Simulation summary

scandium arsenide Sc2As (P4/nmm, no. 129), (001)-oriented surface, t_film = 14.8 Å; vdW-DF-cx; WF: 2.80 eV
Rh5Cu intermetallic (P4/mmm, no. 123), (110)-oriented surface, t_film = 7.6 Å; r2SCAN+SOC; WF: 5.04 eV
cobalt distannide (I4/mcm, no. 140), (100)-oriented surface, t_film = 12.6 Å; HSE06; WF: 4.35 eV
InAu7Ge2 (I4/mmm), (100) surface, 8.7 Å film; r2SCAN (remark: doubtful: the cells may differ in a second way, such as a distortion that only some of them made, so their differences needn't come from the stated change); WF: 4.60 eV
Ir3Ni intermetallic (I4/mmm, no. 139), (100)-oriented surface, t_film = 5.6 Å; PBEsol; WF: 5.46 eV
Sc3Rh2Ag intermetallic (P4/mmm, no. 123), (110)-oriented surface, t_film = 6.8 Å; PBEsol; WF: 3.86 eV
AgAl5 intermetallic (P-3m1, no. 164), (10-10)-oriented surface, t_film = 9.9 Å; HSE06; WF: 4.07 eV
SrRh2Bi2 intermetallic (P2_1/m, no. 11), (010)-oriented surface, t_film = 7.1 Å; PBEsol; WF: 3.83 eV